Simulation summary

zinc-blende silicon carbide, (110) surface, film thickness: 15.4 Å, termination: H by AM05 => IP 4.95 eV
InGaAlP3 (Imm2), (010) surface, 4.0 Å film by PBEsol => IP 5.53 eV